{"compound": "scandium chromium molybdenum nitride Sc₂CrMoN₅", "space_group": "P6₃/mmc, no. 194", "method": "DFT (r2SCAN)", "mass density [g/cm³]": 5.28, "E_hull (compound itself excluded from the hull) [meV per atom]": 366, "cohesive energy [eV atom⁻¹]": 5.52, "density of states at the Fermi level [per eV per atom]": 0.45}
{"compound": "AgBiRuO4", "space_group": "P4/nmm", "method": "r2SCAN+rVV10", "mass density [g/cm³]": 9.07, "E_hull (compound itself excluded from the hull) [meV per atom]": 218, "cohesive energy [eV atom⁻¹]": 4.27, "density of states at the Fermi level [per eV per atom]": 0.39}
{"compound": "terbium zirconium vanadium oxide TbZrVO₆", "space_group": "P2₁/c, no. 14", "method": "DFT (r2SCAN)", "mass density [g/cm³]": 6.02, "E_hull (compound itself excluded from the hull) [meV per atom]": 115}
{"compound": "Pa₅Se₄S", "space_group": "R3̄m, no. 166", "system": "spin-restricted", "method": "DFT (r2SCAN)", "mass density [g/cm³]": 10.83, "cohesive energy [eV atom⁻¹]": 5.89, "density of states at the Fermi level [per eV per atom]": 1.742}
{"compound": "erbium iron nickel carbide Er₂FeNiC₂", "space_group": "P4₂/mmc, no. 131", "method": "DFT (r2SCAN)", "mass density [g/cm³]": 8.79, "E_hull (compound itself excluded from the hull) [meV per atom]": -10, "density of states at the Fermi level [per eV per atom]": 0.20}
{"compound": "vanadium zinc silicide V₂ZnSi₃", "space_group": "P1, no. 1", "method": "DFT (r2SCAN)", "mass density [g/cm³]": 5.41, "E_hull (compound itself excluded from the hull) [meV per atom]": 61, "cohesive energy [eV atom⁻¹]": 4.49, "density of states at the Fermi level [per eV per atom]": 0.46}
{"compound": "sodium iron gallium oxide NaFeGa₄O₈", "space_group": "P2/m, no. 10", "method": "r2SCAN+U", "mass density [g/cm³]": 5.41, "E_hull (compound itself excluded from the hull) [meV per atom]": 17}
{"compound": "manganese technetium oxide MnTcO₄", "space_group": "I4₁md, no. 109", "method": "DFT (r2SCAN)", "mass density [g/cm³]": 5.92, "E_hull (compound itself excluded from the hull) [meV per atom]": 10, "density of states at the Fermi level [per eV per atom]": 0.28}
{"compound": "copper gallium phosphide CuGaP", "space_group": "Imm2, no. 44", "method": "r2SCAN+rVV10", "mass density [g/cm³]": 5.34, "E_hull (compound itself excluded from the hull) [meV per atom]": 70, "cohesive energy [eV atom⁻¹]": 3.84, "density of states at the Fermi level [per eV per atom]": 0.18}
{"compound": "Ca3Ag4Si3", "space_group": "Cmcm", "method": "DFT (r2SCAN)", "mass density [g/cm³]": 5.22, "E_hull (compound itself excluded from the hull) [meV per atom]": 33, "cohesive energy [eV atom⁻¹]": 3.54, "density of states at the Fermi level [per eV per atom]": 0.28}
{"compound": "gadolinium magnesium oxide Gd₂MgO₄", "space_group": "P2₁/m, no. 11", "method": "DFT (r2SCAN)", "mass density [g/cm³]": 7.13, "E_hull (compound itself excluded from the hull) [meV per atom]": 71, "cohesive energy [eV atom⁻¹]": 6.45}
{"compound": "Ag2TaNbTe5", "space_group": "P-1", "method": "r2SCAN+rVV10", "mass density [g/cm³]": 8.07, "E_hull (compound itself excluded from the hull) [meV per atom]": 46, "cohesive energy [eV atom⁻¹]": 4.08, "density of states at the Fermi level [per eV per atom]": 0.19}